We ran r2SCAN+rVV10 on a surface Cu atom (bonded to 9 Cu, and to O of the adsorbate; 0.1 Å above the adsorbate-free surface's top heavy atom; one of 5 alike) beside reacted Ge(OMe)4 (split into C3H9GeO3 (on Cu) and CH3O (on Cu)) on Cu(111) (clean surface) (adsorbed at a surface density of 1.14 × 10¹⁴ per cm²) (remark: other products may be lower) and found that its length of the shortest copper–copper bond is 2.48 angstrom, its longest Cu–Cu bond length is 2.65 angstrom and its copper–oxygen bond distance to the adsorbate is 2.14 angstrom.